Simulation summary

We ran LDA+SOC on Li2ThAs2 [P-3m1] and found that its conduction-band effective mass is 0.47 mₑ.

We ran rVV10 on C4H9N5 [C2/c] (-1% biaxial strain in the (001) plane) and found that its conduction-band effective mass is 3.94 mₑ.

We ran DFT-r2SCAN on MgPb4SSe4 [I4/m] (P = 1.5 GPa) and found that its conduction-band effective mass is 0.22 mₑ.

We ran DFT-PBEsol on CsRbMg2Bi2 [P4mm] and found that its conduction-band effective mass is 0.07 mₑ.

When SnBrI [Pnma] ((001) in-plane biaxial strain of +1.5%, no out-of-plane cell relaxation) is calculated with rVV10, the conduction-band effective mass is 0.42 mₑ.

We ran DFT-r2SCAN on Sr2IrO4 [P4/mmm] (remark: doubtful) and found that its conduction-band effective mass is 6.28 mₑ.

When NaCu2VS4 [P-42m] (+2.4% uniaxial strain along [110], other dimensions held) is calculated with TM, the conduction-band effective mass is 2.93 mₑ.

We ran DFT (LDA) on Na2BePbP2 [P3m1] (remark: doubtful: the gap is so narrow that the bands may be inverted) and found that its conduction-band effective mass is 0.38 mₑ.

We ran DFT-r2SCAN on NiMoF6 [R-3] (remark: doubtful) and found that its conduction-band effective mass is 7.36 mₑ.

We ran LAK on Be8CoIrAl2 [P-4m2] and found that its conduction-band effective mass is 0.38 mₑ.

When zinc-blende MgSe is calculated with DFT-r2SCAN, the conduction-band effective mass is 0.21 mₑ.

We ran DFT-PBEsol on CaAlF5 [Immm] (at the lattice parameters of CaCoF5) and found that its conduction-band effective mass is 0.58 mₑ.

When PbZrSe3 [Pnma] is calculated with DFT-r2SCAN, the conduction-band effective mass is 0.74 mₑ.

We ran DFT-PBEsol on YHfNO2 [I2_12_12_1] (P = 10 GPa) and found that its conduction-band effective mass is 0.53 mₑ.

When LiLuNiPb [F-43m] (under biaxial strain of +1.5% in the (001) plane) is calculated with DFT (LDA) (remark: doubtful: the gap is so narrow that the bands may be inverted), the conduction-band effective mass is 0.64 mₑ.

When spinel ZnGa2O4 (+0.8% [001] uniaxial strain) is calculated with DFT (LDA), the conduction-band effective mass is 0.24 mₑ.

When Kr [Fm-3m] (+3% biaxial strain in the (111) plane, other dimensions held) is calculated with rVV10, the conduction-band effective mass is 0.44 mₑ. When unstrained Kr (solid, Fm-3m) is measured, the electron mass is 0.5 m_e (from Wannier series of methyl iodide impurity, impurity absorption spectra).

When La3CuGeS7 [P6_3] (at the lattice parameters of La3CuPbS7) is calculated with DFT-r2SCAN, the conduction-band effective mass is 0.85 mₑ.

We ran r2SCAN+D3(BJ) on AlGaS2Se [Cmc2_1] (under biaxial strain of +0.8% in the (010) plane) and found that its conduction-band effective mass is 0.42 mₑ.

When AlGaMgO4 [R3m] is calculated with DFT-PBEsol, the conduction-band effective mass is 0.30 mₑ.

When Ba2In3GaO8 [P3] is calculated with DFT-HSE06, the conduction-band effective mass is 0.35 mₑ.

When C6H11AuCl2S3 [P2_12_12_1] (-1% [001] uniaxial strain) is calculated with r2SCAN+D3(BJ)-ATM, the conduction-band effective mass is 2.25 mₑ.

When 9R-BaGeO3 [R-3m] is calculated with DFT-r2SCAN, the conduction-band effective mass is 0.34 mₑ.

We ran DFT-r2SCAN on Pb2KCuS2F2 [P-4m2] and found that its conduction-band effective mass is 0.53 mₑ.